DFT (r2SCAN) gives Sb on Cu sites at the Σ9 (221)[1-10] STGB in fcc Cu (0.39 nm² of GB area per Sb atom, stretched perpendicular to the GB plane at 0 K, in-plane lattice parameters fixed, bicrystal of 80 sites, 5.1 Å minimum width, GBs 12 Å apart, strain measured from the undoped bicrystal length, tension taken as positive) a normal stress σ at a strain of 14.25% of 12.9 GPa.
DFT (r2SCAN) gives Pb substituting for Al at the Σ7 (321)[-111] symmetric tilt grain boundary in fcc Al (one Pb atom per 0.30 nm² of boundary, pulled along its normal at 0 K with the lateral lattice held, 52-site bicrystal 4.9 Å across at its narrowest with boundaries 14 Å apart, strain counted from the clean bicrystal's length, tension positive) (remark: not fully relaxed; a rearranged structure's, as it has already given way in part) a normal stress σ at a strain of 24% of 4.4 GPa.
RPBE predicts that interstitial N at the Σ5 (310)[001] symmetric tilt grain boundary in bcc Mo (0.31 nm² of GB area per N atom, stretched perpendicular to the GB plane at 0 K, in-plane lattice parameters fixed, bicrystal of 52 sites, 5.2 Å minimum width, GBs 13 Å apart, strain measured from the undoped bicrystal length, tension taken as positive) (remark: not fully relaxed; a rearranged structure's, as it has already given way in part) has a normal stress σ at a strain of 13.5% of 16.5 GPa and a normal stress σ at a strain of 15% of 16.8 GPa.